[DFT-PBE] BaPbSO6 (F-43m, no. 216), neutral S monovacancy (V_{S}), 36-atom cell, chemical potentials of the pure elements (remark: doubtful): formation energy = 5.60 eV
[PET-OMat-S (machine-learned potential)] europium yttrium selenide EuY2Se4 (I-42d, no. 122), neutral Y monovacancy (V_{Y}), 28-atom cell, chemical potentials of the pure elements: formation energy = 4.48 eV
[DFT-PBE] CoFe intermetallic (C2/m, no. 12), neutral Fe monovacancy (V_{Fe}) (next to 6 Co and 2 Fe), Co-rich environment, 24 atoms per supercell: formation energy = 1.87 eV
[PET-OMat-S (machine-learned potential)] Y3Si2I (P-3m1) (remark: without LO-TO splitting): highest zone-center phonon = 281 cm-1
[SevenNet-0 (machine-learned potential)] zirconium titanium oxide Zr3TiO8 (I-42m, no. 121), neutral native O interstitial (O_{i}), 24-atom cell, chemical potentials of the pure elements: formation energy = 1.95 eV
[DFT (r2SCAN)] sodium chloride NaCl: computed band gap = 5.97 eV [experimental value: band gap 9.0 eV (approximate value)]
[DFT (LDA)] FeSi-type RuSi (P213), (001) surface, 7.0 Å film: work function = 4.99 eV
[DFT (LDA)] gallium indium nitride Ga2InN3 (P-3m1, no. 164), (10-10)-oriented surface, slab thickness = 5.3 Å: work function = 3.80 eV
[DFT-PBE] RhCuAl4 intermetallic (I422, no. 97): lowest optical phonon at the zone centre (negative if imaginary) = 133.9 cm⁻¹
[DFT (LDA)] BaCu2As2, (101) film, about 8 Å thick (on the ordered crystal's own axes), with Bi for the outermost As: work function = 4.70 eV
[PET-OMat-S (machine-learned potential)] Fe2CoNi intermetallic (Imm2, no. 44): bulk modulus = 146 GPa
[PBE+D3] gallium aluminum nitride Ga5AlN6 (Cm, no. 8): computed widest gap near the Fermi level = 2.153 eV, computed gap between filled and empty levels = 2.153 eV
[rev-vdW-DF2] SnBiSbTe4 (C2/m, no. 12): lattice constant a = 27.88 Å, lattice constant b = 4.405 Å, lattice constant c = 7.641 Å, density = 6.823 g/cm³, mean distance to the nearest neighbour = 3.085 Å, β of the conventional cell = 95.35 °
[DFT-PBE] indium gallium aluminum phosphide InGaAlP3 (P3m1, no. 156), (11-20)-oriented surface, slab thickness = 8.0 Å: surface energy = 0.67 J/m2
[DFT-PBEsol] Sr5Ca3 intermetallic (I4/mmm, no. 139): density of states within about 0.4 eV of the Fermi level = 1.258 states/eV per atom
[DFT-PBE] HfGeO4 (I41/a), (001) surface, 7.8 Å film: electron affinity = 4.07 eV